Crystal, Space group, Functional, Remark, PbSe–PbTe mixing energy (Fm-3m endmembers as reference) [meV atom⁻¹]
Pb4Te3Se, Pm-3m, DFT (PBE), doubtful: the cell and its end members may not have kept one structure, 21.75